monoclinic YNiO3 perovskite by r²SCAN+U => bulk modulus 191 GPa